Calculations on trigonal MgCdSSe [P3m1, trigonal] with PBE0@PBE yield a computed band gap of 3.4 eV.

Experiment gives SiC (4H, P63mc) a band gap of 3.2 eV (298 K). Calculations on monoclinic SiC [Cm, monoclinic] with PBEsol yield a computed band gap of 1.9 eV.